First-principles data

Formula & Space group & Theory & Result & measured \\
\hline
Cu$_2$Se & P4$_3$2$_1$2 & r²SCAN shifted to the HSE06 gap & refractive index at long wavelengths 3.51; electronic permittivity 12.3; refractive index at 589 nm 4.40; birefringence at long wavelengths 0.074; birefringence at 589 nm 0.045; onset of direct absorption at 1 per μm 1.52 eV & Cu2Se (α, Fm-3m): electronic permittivity = 11.6 \\
Br4 Na1 Pd1 & #14 & r²SCAN+rVV10 shifted to the HSE06 gap & refractive index at long wavelengths 2.53; electronic permittivity 6.42; refractive index at 589 nm 3.04; birefringence at long wavelengths 0.333; birefringence at 589 nm 0.188; onset of direct absorption at 1 per μm 1.54 eV & - \\
C6H15Cl3N3Sc & P21/m & r²SCAN+rVV10 shifted to the HSE06 gap & refractive index at long wavelengths 1.62; electronic permittivity 2.61; refractive index at 589 nm 1.64; birefringence at long wavelengths 0.032; birefringence at 589 nm 0.034; Abbe number 47 & - \\
Li$_3$LaCe$_2$S$_6$ & C2/m & r²SCAN shifted to the HSE06 gap & refractive index at long wavelengths 2.16; electronic permittivity 4.69; refractive index at 589 nm 2.24; birefringence at long wavelengths 0.100; birefringence at 589 nm 0.119; onset of direct absorption at 1 per μm 2.74 eV & - \\
Sr$_2$BiInTe$_5$ & Cmc2$_1$ & r²SCAN+rVV10 shifted to the HSE06 gap & refractive index at long wavelengths 3.22; electronic permittivity 10.4; refractive index at 589 nm 4.19; birefringence at long wavelengths 0.265; birefringence at 589 nm 1.018; onset of direct absorption at 1 per μm 1.69 eV & - \\
As1 Cs1 P2 Se7 & #5 & r²SCAN+rVV10 shifted to the HSE06 gap & refractive index at long wavelengths 2.75; electronic permittivity 7.57; refractive index at 589 nm 3.19; birefringence at long wavelengths 0.266; birefringence at 589 nm 0.538; onset of direct absorption at 1 per μm 2.37 eV & - \\
Cs4AgAuAs2 & C2/m & r²SCAN+rVV10 shifted to the HSE06 gap & refractive index at long wavelengths 2.63; electronic permittivity 6.91; refractive index at 589 nm 3.39; birefringence at long wavelengths 0.465; birefringence at 589 nm 1.358; onset of direct absorption at 1 per μm 1.74 eV & - \\
C$_{16}$H$_{22}$La$_2$O$_{14}$P$_4$ & P-1 & r²SCAN+rVV10 shifted to the HSE06 gap & refractive index at long wavelengths 1.73; electronic permittivity 2.98; refractive index at 589 nm 1.76; birefringence at long wavelengths 0.203; birefringence at 589 nm 0.228; Abbe number 33 & - \\
Mo(S$_2$O$_5$)(SO$_4$) & Cc & r²SCAN+U shifted to the HSE06 gap & refractive index at long wavelengths 1.85; electronic permittivity 3.41; refractive index at 589 nm 1.94; birefringence at long wavelengths 0.171; birefringence at 589 nm 0.249; onset of direct absorption at 1 per μm 2.56 eV & - \\
RbBiO$_3$ & R-3 & r²SCAN shifted to the HSE06 gap & refractive index at long wavelengths 1.95; electronic permittivity 3.82; refractive index at 589 nm 2.06; birefringence at long wavelengths 0.064; birefringence at 589 nm 0.094; onset of direct absorption at 1 per μm 2.89 eV & - \\
Cs$_2$Ce(BO$_3$)$_2$ & R-3m & r²SCAN shifted to the HSE06 gap & refractive index at long wavelengths 1.81; electronic permittivity 3.27; refractive index at 589 nm 1.86; birefringence at long wavelengths 0.135; birefringence at 589 nm 0.160; Abbe number 18 & - \\
LiBaBiCl6 & P312 & r²SCAN+rVV10 shifted to the HSE06 gap & refractive index at long wavelengths 1.85; electronic permittivity 3.44; refractive index at 589 nm 1.90; birefringence at long wavelengths 0.020; birefringence at 589 nm 0.023; Abbe number 24 & - \\
Li$_2$FeO$_2$ & C2/m & r²SCAN+U shifted to the HSE06 gap & refractive index at long wavelengths 1.87; electronic permittivity 3.50; refractive index at 589 nm 1.91; birefringence at long wavelengths 0.035; birefringence at 589 nm 0.038; Abbe number 30 & - \\
brownmillerite Ca$_2$Cr$_2$O$_5$ & - & r²SCAN+U shifted to the HSE06 gap & refractive index at long wavelengths 2.05; electronic permittivity 4.21; refractive index at 589 nm 2.14; birefringence at long wavelengths 0.216; birefringence at 589 nm 0.320; onset of direct absorption at 1 per μm 2.68 eV & - \\
TlCaSbI$_6$ & P312 & r²SCAN+rVV10 shifted to the HSE06 gap & refractive index at long wavelengths 2.36; electronic permittivity 5.55; refractive index at 589 nm 2.61; birefringence at long wavelengths 0.000; birefringence at 589 nm 0.002; onset of direct absorption at 1 per μm 2.83 eV & - \\
NaLiZn2H6 & C2/c & r²SCAN shifted to the HSE06 gap & refractive index at long wavelengths 1.81; electronic permittivity 3.28; refractive index at 589 nm 1.86; birefringence at long wavelengths 0.068; birefringence at 589 nm 0.081; Abbe number 22 & - \\